First-principles data

IrTiSrO6 (P312, #149), T/K = 600 by r2SCAN -> wavenumber below which vibrational modes carry 50% of the heat current 53 1/cm, wavenumber below which vibrational modes carry 90% of the heat current 145 1/cm
Ba2Cu3O5 (Immm) by r2SCAN -> mean onsite force constant of the barium atoms 98 N/m, mean onsite force constant of the copper atoms 176 N/m, mean onsite force constant of the oxygen atoms 115 N/m
BaSeS2 (P-42_1m, #113), mobile electrons by HSE06+SOC -> (PF/τ)_max (300 K, abs(S) ≥ 100 μV/K) 3.7 ×10¹⁰ W/(m K² s), (PF/τ)_max (600 K, abs(S) ≥ 100 μV/K) 22 ×10¹⁰ W/(m K² s)
AgScCr2O8·2H2O (P-1, #2) by r2SCAN -> convex hull distance ΔE_hull 0.0 meV per atom, atomization energy per atom 4.58 eV/atom, density ρ 3.49 g cm⁻³